{"formula": "vanadium nickel phosphide VNiP", "sg": "P-62m, No. 189", "case": "Cu_Ni defect, 1 out of 9", "xc": "MACE-MPA-0 (machine-learned potential)", "substitution energy [eV]": 1.13}
{"formula": "Ta-Nb-Ir compound TaNb5Ir2", "sg": "P-4m2, No. 115", "case": "Hf_Nb defect (site 2 of 2), 1 out of 20", "xc": "PBEsol", "substitution energy [eV]": -0.19}